Computed values

* Fe₅Pd₃ (space group #12): r²SCAN magnetic moment per atom 2.0 Bohr magnetons per atom
* MnAs₂O₆ (space group #162): r2SCAN+U magnetic moment per atom 0.0 Bohr magnetons per atom
* NaGdGe30Te24Se8 (space group Cm): r2SCAN+rVV10 (remark: the magnetic order is undecided) magnetic moment per atom 0.1 Bohr magnetons per atom
* Cs4PbMg3I12 (space group R-3m): r²SCAN magnetic moment per atom 0.0 Bohr magnetons per atom
* Tl₆Cd₂Br₃Cl₇ (space group #8): r2SCAN+rVV10 magnetic moment per atom 0.0 Bohr magnetons per atom
* LuTi₂B₆ (space group #166): r²SCAN magnetic moment per atom 0.0 Bohr magnetons per atom
* Ra₆Pt₂Se (space group #12): r²SCAN magnetic moment per atom 0.0 Bohr magnetons per atom
* Cr₂ZrTe₄ (space group #157): r2SCAN+rVV10 magnetic moment per atom 0.0 Bohr magnetons per atom
* NiAg₂In₆ (space group #164): GGA-PBEsol magnetic moment per atom 0.0 Bohr magnetons per atom
* Ti₆V₇C₁₂ (space group #148): r²SCAN magnetic moment per atom 0.0 Bohr magnetons per atom
* Zn6ScTi2O4N5 (space group Cmc21): HSE magnetic moment per atom 0.0 Bohr magnetons per atom
* Sc₁₇RuTaMo₂O₃₆ (space group #1): r²SCAN (remark: the magnetic order is undecided) magnetic moment per atom 0.1 Bohr magnetons per atom
* Mg₂Ir₂B (space group #127): r²SCAN magnetic moment per atom 0.0 Bohr magnetons per atom
* Pb4Zr3TiO12 (space group I4mm): HSE magnetic moment per atom 0.0 Bohr magnetons per atom
* CaY6Mn5O18 (space group P21): r2SCAN+U magnetic moment per atom 0.6 Bohr magnetons per atom
* Ba₂Mg₄Mn₂Rh₃Pd₄ (space group #166): r2SCAN+rVV10 (remark: the magnetic order is undecided) magnetic moment per atom 0.6 Bohr magnetons per atom
* MnRuAl2 (space group Fm-3m): r²SCAN (remark: the magnetic order is undecided) magnetic moment per atom 0.8 Bohr magnetons per atom
* V₄Mn₂CoSi (space group #166): r²SCAN magnetic moment per atom 0.1 Bohr magnetons per atom
* Co2PdPt2 (space group Cmmm): r²SCAN magnetic moment per atom 1.0 Bohr magnetons per atom
* SrLaGaZrO₆ (space group #4): HSEsol magnetic moment per atom 0.0 Bohr magnetons per atom
* Ag₂Pd₂O₇ (space group #47): r²SCAN magnetic moment per atom 0.1 Bohr magnetons per atom
* Sc₂Al₂C₃ (space group #166): r²SCAN magnetic moment per atom 0.0 Bohr magnetons per atom
* MoRu7 (space group P-6m2): r²SCAN magnetic moment per atom 0.0 Bohr magnetons per atom
* Co₂Zn₂B (space group #12): DFT-LDA (remark: the magnetic order is undecided) magnetic moment per atom 0.2 Bohr magnetons per atom